[DD-PBE0 on HSE06 geometries] monoclinic hafnium oxide, complex formed by substitutional tin on the hafnium site and substitutional tungsten on the hafnium site (SnHf–WHf), charge +1, spin 1/2, about C1 symmetry, nucleus: W with 7 O at 1.93 to 2.21 Å, part of the defect and with the most spin (remark: transition-metal guests' couplings missed their lab check; the orbital term is left out, and may be large; the isotropic part lacks core polarization): ¹⁸³W anisotropic HFCC (A∥ − A_iso)/2 = 37.6 MHz
[HSE] zinc blende gallium phosphide (F-43m), substitutional tungsten on the gallium site (WGa), charge +1, spin 1, about Td symmetry, nucleus: W with 4 P at 2.36 Å, part of the defect and with the most spin (remark: transition-metal guests' couplings missed their lab check; the orbital term is left out, and may be large; the isotropic part lacks core polarization; in a test radical the isotropic part was over 25% off the all-electron value): ¹⁸³W anisotropic HFCC (A∥ − A_iso)/2 = 0.00 MHz